DFT results

When the surface dissociation step CH<sub>3</sub>CHCH<sub>2</sub>* + * → CH<sub>3</sub>CHCH* + H* on Si/Ti-terminated Ti<sub>5</sub>Si<sub>3</sub>(0001) is calculated with harmonic transition-state theory on optB88-vdW//rev-vdW-DF2 (remark: the same calculation in rev-vdW-DF2 missed its lab check on barriers; the program warned about an electronic state), the log10 of the forward rate constant in s⁻¹ (200 °C) is 6.0, the log10 of the forward rate constant in s⁻¹ (300 °C) is 7.2, the log10 of the forward rate constant in s⁻¹ (400 °C) is 8.1, the log10 of the backward rate constant in s⁻¹ (300 °C, per site at unit coverages) is -3.2 and the log10 of the reaction probability per collision from the gas (300 °C) is 0.0.
We ran PBEsol ΔSCF on r²SCAN+rVV10 geometries on an F atom (bonded to Ge of the surface; 0.1 Å above the adsorbate-free surface's top heavy atom) of reacted ClF3 (split into ClF (on H) and 2 × F (on Ge)) on Ge(100)-(2×1), with one H on each dimer atom (coverage 0.78 per nm²) (remark: other products may be lower) and found that its core-level F 1s binding energy (from the vacuum level of the adsorbate-free surface, calibrated to one measured line) is 688.65 eV.
When Ru(EtCp)2 adsorbed on hydroxylated β-Ga2O3(010), with 5.8 terminal OH and 5.8 bridging OH per nm² (adsorbed as the whole molecule, 0.73 per square nanometre) is calculated with r²SCAN+rVV10, the net Bader charge on the adsorbate is 0.03 e and the vacuum level shift on adsorption is -0.32 eV.
We ran harmonic transition-state theory on RPBE//rev-vdW-DF2 on the reaction WO2* → WO* + O* on Si-terminated tetragonal WSi2(112) precovered with 16.9 Si per nm² (1.24 nm² cell) (remark: the layer has a lower arrangement that the search missed; the surface itself rearranges) and found that its log10 of the reaction probability per collision from the gas (300 °C) is 0.0.
We ran r²SCAN ΔSCF on r²SCAN+rVV10 geometries on an N atom (in C6H18N3Sn; bonded to 2 C and Sn; one of 3 alike) of reacted Sn(NMe2)4 (split into C6H18FN3Sn (with F from the slab, with no bond to the surface) and C2H6N (on Si)) on F–Si(100)(2×1) with one Si–F bond per dimer atom (adsorption density 0.85 nm⁻²) (remark: its lab check passed, but had no case like this; other products may be lower) and found that its core-level N 1s binding energy (from the vacuum level of the adsorbate-free surface, calibrated to one measured line) is 404.03 eV.
We ran DFT-PBEsol on diffusion of the pair of substitutional P and a vacancy on Ni sites along the Σ5 (210)[001] symmetric tilt grain boundary in CsCl-type NiAl (remark: not checked against measurements; the defect's lowest form includes an antisite, and might come apart) and found that its segregation energy from the same defect in bulk NiAl (negative if bound) is -1.58 eV.
When W-for-Sc substitution at the Al<sub>3</sub>Sc(111)‖bilayer-graphene coincidence interface (most open Sc lattice site, one substitutional solute per 0.87 nm² of interface, 3:16 surface-cell coincidence, 30° rotation between lattices, graphene strain 1.8% / 1.8%) is calculated with r²SCAN+rVV10 (remark: not checked against measurements; an idealized interface, with no sites tried inside the graphene), the segregation energy from a substitutional site in bulk Al3Sc (negative if bound) is -1.06 eV.
We ran DFT-PBEsol on intragranular diffusion of Si in bulk Mo (remark: the same calculation in r2SCAN missed its lab check) and found that its energy of the substitutional Si above the most stable state of Si there is 0.00 eV and its energy of the pair of substitutional Si and a vacancy on Mo sites above the most stable state of Si there is 2.83 eV.
We ran HSE06 ΔSCF on r²SCAN geometries on an O atom (neighbours Ga at 1.84 Å (which has 4 O), Zn at 2.04 Å (5 O), Zn at 2.17 Å (4 O), In at 2.22 Å (4 O); 2.71 Å from the defect) at an O vacancy (charge 0; the missing O was bonded to 2 In and 2 Zn; nearest metals In at 1.6 Å, In at 1.8 Å, Zn at 2.3 Å, Zn at 2.5 Å and Zn at 3.2 Å) in amorphous In-Ga-Zn oxide (In:Ga:Zn = 3:1:1) (remark: not checked against measurements; a learned potential made the glass; includes a lasting rearrangement of the glass) and found that its core-level O 1s binding-energy shift (relative to its element's mean in the defect-free film) is 0.04 eV.
When an Li atom dissolved interstitially in amorphous Hf<sub>41</sub>Si<sub>11</sub>N<sub>48</sub> (optimized from starting points in the largest free-volume pockets, avg. over sites) is calculated with PBEsol on r²SCAN geometries (remark: the same calculation in r2SCAN missed its lab check; a learned potential made the glass; single hops understate the barrier to diffusion), the barrier of the easiest single hop is 1.29 eV and the solution energy at the easiest hop's saddle (against bulk Li) is 0.67 eV.
When vacancy-compensated Tb-doped Pca2₁ HfO<sub>2</sub>, Tb on 6.25% of cation sites and vacancies on 1.56% of O sites (unstressed, one Hf<sub>30</sub>Tb<sub>2</sub>O<sub>63</sub> SQS, uniform polarization inversion, polar → tetragonal → reversed polar) is calculated with r²SCAN+rVV10 (remark: the tetragonal structure is distorted; 4f levels left out), the volume per cation site (at the transition state) is 33.58 Å³ and the computed band gap (at the transition state) is 4.3 eV.
When wurtzite AlN:Mg,Zr (12.5 cation% Mg, 12.5 cation% Zr, substituted only in every second basal plane) (zero stress, Al<sub>36</sub>Mg<sub>6</sub>Zr<sub>6</sub>N<sub>48</sub> supercell, homogeneous polarization switching via the layered hexagonal phase) is calculated with r²SCAN+rVV10, the volume per cation site (at the transition state) is 21.31 Å³, the c/a ratio (at the transition state) is 1.280 and the computed band gap (at the transition state) is 1.7 eV.
We ran optB88-vdW//rev-vdW-DF2 on the surface dissociation step N(CH<sub>3</sub>)<sub>2</sub>* + * → CH<sub>3</sub>NCH<sub>2</sub>* + H* on Co/Si-terminated CoSi<sub>2</sub>(110) (remark: not checked against measurements) and found that its reaction energy (each species adsorbed separately) is 0.23 eV.
When the mean spectrum of 8 random O atoms in amorphous In-Zn-O with In:Zn = 1:3 (quenched structure 7, no defects, broadening of 1 eV, energy axis shifted so the ZnO peak matches experiment) is calculated with r²SCAN with a full core hole (remark: not checked against measurements; a learned potential made the glass), the peak cross-section of the O K-edge absorption (the only peak) is 0.95 Mb.
When a two-layer stack of MgBr<sub>2</sub> atop SnSe<sub>2</sub> in the antiparallel registry lying halfway between AbC AcB and AbC BaC (site order bottom to top, uppercase = anion, coherently strained layers) is calculated with r²SCAN+rVV10 (remark: not checked against measurements), the energy relative to AbC AcB stacking is 12.46 meV per unit cell, the interlayer spacing between the facing atomic planes is 3.399 Å and the electrostatic potential step (vacuum above minus below) is 99.9 mV.
We ran ωB97M-V/SMD//B3LYP-D4 on the edge-site Si(OH)F-Si bond of a Si10 cluster model of H-terminated Si(100), oxidized in water by a CH3CO3H + HF mixture (3 more explicit waters, c(etchant) = 1 mol/L, etchant preassembled, oxidation in multiple steps) (remark: this method missed its lab check) and found that its gas-phase electronic part of the Gibbs energy barrier at 25 °C is 7.1 kJ/mol, its continuum solvation part of the Gibbs energy barrier at 25 °C is 0.2 kJ/mol, its zero-point part of the Gibbs energy barrier at 25 °C is -0.8 kJ/mol, its thermal enthalpy part of the Gibbs energy barrier at 25 °C is 2.2 kJ/mol and its entropic (-TΔS) part of the Gibbs energy barrier at 25 °C is 52.5 kJ/mol.
When the band of the rock of NH2 bonded to Si (the higher in wavenumber of 2 such; one mode per cell) at the reacting site after the step Ru(dmbd)(CO)3 → Ru(dmbd)(CO)2* + CO (dmbd = 2,3-dimethylbutadiene) on β-Si<sub>3</sub>N<sub>4</sub>(0001) with NH<sub>2</sub> and NH coverages of 6.0 and 6.0 nm⁻² (lateral cell size 1.5 nm²) is calculated with rev-vdW-DF2 (remark: not checked against measurements; the product may have lower forms; less sure, as it couples to atoms that were held), the infrared intensity (per cell, field normal to the surface) is 2.2 km/mol.
When H at an O vacancy near the interface of Al-doped HfO<sub>2</sub>/SiO<sub>2</sub> on Si(001) (0.5 Å into the amorphous SiO2 from interface 2, the first interface of SiO2 with HfO2) is calculated with DFT-HSE06 (remark: one site in one model; one charge is only metastable; the passivant doesn't stay bonded at the defect; this method missed its lab check), the transition level above valence band of Si (0/-1) is -0.61 eV.
When the 108 O atoms in amorphous In<sub>2</sub>O<sub>3</sub> (defect-free, melt-quenched sample 6) is calculated with r²SCAN with semicore states (remark: such values missed their lab check; a learned potential made the glass), the mean size of the quadrupole coupling C_Q of ¹⁷O (over all) is 3.03 MHz, the mean size of the quadrupole coupling C_Q of ¹⁷O (over the 31 bonded to 3 metals) is 4.79 MHz and the mean size of the quadrupole coupling C_Q of ¹⁷O (over the 76 bonded to 4 metals) is 2.32 MHz.
We ran DFT-HSE06 on a complex of a boron-on-silicon substitution and antisite oxygen on the nitrogen sublattice in sinoite (disilicon dinitride oxide) (charge -1, spin 1/2, about C1 symmetry, nucleus: O with 2 Si at 1.60 to 1.64 Å, 2.92 Å from the atom with the most spin) (remark: this charge is never the stable one) and found that its net p spin on the atom (in its PAW sphere) is 0.036 electrons.
When an O atom (bonded to 1 Ga and 2 Zn; 3.81 Å from the defect) at an O vacancy (charge 0; the missing O was bonded to 2 Ga and 2 Zn; nearest metals Ga at 1.6 Å, Ga at 1.8 Å, Zn at 2.5 Å, Zn at 2.6 Å and Zn at 2.8 Å) in amorphous Ga-Zn oxide (Ga:Zn = 2:1) is calculated with DFT-r2SCAN (remark: not checked against measurements; a learned potential made the glass; with the core hole its sign may differ), the initial-state O 1s binding-energy shift (relative to its element's mean in the defect-free film) is -0.19 eV and the initial-state O 1s binding-energy shift (relative to the same atom without the defect) is 0.15 eV.
We ran DFT-PBEsol on the band of the skeletal bend at N bonded to two C and Hf (mixed with the Hf-N stretch of N bonded to two C and Hf; rock of CH3 bonded to N; one mode per cell) at the reacting site after the step O-H* + HfCp(NMe2)3 → O-Hf(NMe2)3* + CpH on α-cristobalite SiO2(101) with 4.9 single silanols per nm² (1.6 nm² cell) (remark: such values missed their lab check in r2SCAN+rVV10; the product may have lower forms) and found that its harmonic wavenumber is 488 cm-1.
We ran LC-ωPBE-D3(BJ)/SMD//B3LYP-D4 on the Si–H bond of Si(GeH<sub>3</sub>)<sub>3</sub>–H, a SiGe cluster model, cleaved by HF<sub>2</sub>⁻ with NH<sub>4</sub>⁺ in water (associative reaction path, 1 M etchant as a preformed complex, 3 added explicit waters) (remark: this method missed its lab check) and found that its Gibbs energy barrier at 25 °C (largest rise from the reactants or any minimum reached first) is 91.7 kJ/mol and its log10 of the Eyring rate per bond in s⁻¹ (25 °C, 1 mol/L of preassociated etchant) is -3.3.
When MgZnO<sub>2</sub>(Pmc21):Sb_Mg 6.25%, 1.3×10²¹ cm⁻³ (long-range-ordered alloy, q = 0 dopant with periodic images, r2SCAN lattice of the undoped host, site point group m, no SOC) is calculated with HSE06 on r²SCAN geometries (remark: not checked against measurements; another form is close in energy, and other methods may prefer it), the shift on doping of the lowest level into which the conduction band edge splits is -3.005 eV, the spectral weight of the lowest level into which the conduction band edge splits is 14 %, the shift on doping of the second-lowest level into which the conduction band edge splits is 0.160 eV and the spectral weight of the second-lowest level into which the conduction band edge splits is 82 %.
We ran RPBE ΔSCF on r²SCAN+rVV10 geometries on a surface Co atom (bonded to 9 Co, and to C of the adsorbate; 0.1 Å above the adsorbate-free surface's top heavy atom; one of 3 alike) beside reacted CF2 (split into CF (on Co) and F (on Co)) on bare Co(0001) surface (adsorption density 1.19 nm⁻²) (remark: its lab check passed, but had no case like this; its calibration, in a metal, may not carry over; other products may be lower; about the mean of a spin-split line) and found that its core-level Co 2p3/2 binding energy (from the Fermi level, calibrated to one measured line) is 778.26 eV.
We ran r²SCAN with semicore states on an O atom (bonded to 3 Ga and 1 Zn at 1.88 to 2.18 Å) in amorphous Ga-Zn oxide (Ga:Zn = 1:1) (defect-free, quenched sample 6) (remark: such values missed their lab check; a learned potential made the glass) and found that its quadrupole coupling C_Q of ¹⁷O is 3.65 MHz.
When an O atom (neighbours Ga at 1.93 Å (which has 5 O), Ga at 1.95 Å (5 O), In at 2.27 Å (6 O), In at 2.47 Å (6 O)) in amorphous multicomponent oxide with In, Ga and Zn cations in a mole ratio of 3:2:1 (defect-free, melt-quenched sample 7) is calculated with HSE06 ΔSCF on r²SCAN geometries (remark: not checked against measurements; a learned potential made the glass), the core-level O 1s binding-energy shift (relative to its element's mean in the defect-free film) is 0.08 eV.
When the (0001) surface of InGaZnO4 (R3m) (cation-ordered R3m structure, 17.2 Å slab, relaxed in the 1×1 cell, cut between atomic planes 1.96 Å apart, with O outermost on one side and Ga and O on the other, on the side cut with O outermost, for the outermost O atom) is calculated with DFT-r2SCAN (remark: a lower structure may be missing; may depend on the slab's thickness), the outward displacement from the bulk site is -0.22 Å, the lateral displacement from the bulk site is 0.00 Å, the Bader charge is -1.12 e, the shortest O-Zn distance is 1.939 Å and the atomic magnetic moment is 0.20 μB.
When a threefold-coordinated Ge atom with one dangling bond and three Ge neighbours, near the interface between HfO<sub>2</sub> and Ge(001) (0.7 Å into the Ge from interface 2, the lower (001) face of Ge against HfO2, total charge +1, reaction: Ge-H → bare Ge + H in a nearby bond) is calculated with r²SCAN + harmonic transition-state theory (remark: one path at one site in one model; an end point may not be fully relaxed; the path dips below its end; a carrier stays in the bands, so the reacting atoms have another charge; only H's modes are counted; no tunnelling; not checked against measurements), the kinetic isotope effect on the reverse rate, hydrogen over deuterium (at 125 °C) is 1.8 and the kinetic isotope effect on the reverse rate, hydrogen over deuterium (at 400 °C) is 1.6.
We ran DFT-HSE06 on vacancy-compensated Ag-doped Pca2₁ Hf<sub>0.5</sub>Zr<sub>0.5</sub>O<sub>2</sub>, Ag on 6.25% of cation sites and vacancies on 4.69% of O sites (zero external stress, random alloy modelled by one Hf<sub>15</sub>Zr<sub>15</sub>Ag<sub>2</sub>O<sub>61</sub> SQS) (remark: not checked against measurements) and found that its Hill bulk modulus is 187 GPa and its Hill shear modulus is 81 GPa.
When the entrance-channel complex of the gas-phase Al(CH<sub>3</sub>)<sub>3</sub> + PH<sub>3</sub> → Al(CH<sub>3</sub>)<sub>2</sub>(PH<sub>2</sub>) + CH<sub>4</sub> protolysis (multiplicity = 1) is calculated with ωB97M-V//ωB97X-D3(BJ) (remark: not checked against measurements), the enthalpy at 298 K relative to the separated reactants is -37.8 kJ/mol.
We ran HSE06 ΔSCF on r²SCAN+rVV10 geometries on an N atom (bonded to 2 C and Hf, and to Hf of the surface; one of 2 alike) of intact adsorbed Hf(NMe2)4 on hydroxylated (001) surface of monoclinic HfO<sub>2</sub> with 7.6 bridging OH groups per nm² (adsorption density 0.95 nm⁻²) (remark: its lab check passed, but had no case like this; at best metastable, as a reacted form is lower) and found that its core-level N 1s binding energy (from the vacuum level of the adsorbate-free surface, calibrated to one measured line) is 402.73 eV.